First-principles data

Within PBE, palladium deposited on the (100) surface of rhodium at 410 K and 0.5 monolayers per second is found to have an adatom diffusion barrier on a flat terrace of 0.725 eV and a downward interlayer diffusion barrier of 0.814 eV. Within VASP (PBE), Au on Pd(100), at 300 K and 0.02 ML/s is found to have an adatom diffusion barrier on a flat terrace of 0.601 eV, a downward interlayer diffusion barrier of 0.497 eV, a log10 of the number of islands per cm² of 12.80, an uncovered seed fraction at 1 ML of 3.91 % and a proportion of atoms substituted into the seed layer by exchange of 0.0 %. Within VASP (PBE), Pd deposited on +2%-strained Pd(100) at 480 K and 0.1 ML/s is found to have an adatom diffusion barrier on a flat terrace of 0.761 eV, a log10 of the number of islands per cm² of 12.26, an uncovered seed fraction at 1 ML of 22.5 % and a proportion of atoms substituted into the seed layer by exchange of 0.0 %. Within VASP (PBE), copper deposited on the (100) surface of rhodium at 330 K and 0.03 monolayers per second is found to have an adatom diffusion barrier on a flat terrace of 0.561 eV, a downward interlayer diffusion barrier of 0.402 eV, a log10 of the number of islands per cm² of 12.68, an uncovered seed fraction at 1 ML of 7.54 % and a proportion of atoms substituted into the seed layer by exchange of 0.0 %. Within PBE, the Cu(100) surface at 355 K under an incident Cu flux of 0.3 ML/s is found to have an adatom diffusion barrier on a flat terrace of 0.553 eV. silver deposited on the (100) surface of palladium at 400 K and 100 monolayers per second was studied in VASP (PBE), where its adatom diffusion barrier on a flat terrace equals 0.474 eV, its downward interlayer diffusion barrier equals 0.469 eV, its log10 of the number of islands per cm² equals 12.75, its uncovered seed fraction at 1 ML equals 16.3 % and its proportion of atoms substituted into the seed layer by exchange equals 0.0 %. Within PBE, Al deposited on −2%-strained Al(100) at 285 K and 0.5 ML/s is found to have an adatom diffusion barrier on a flat terrace of 0.508 eV and a downward interlayer diffusion barrier of 0.563 eV.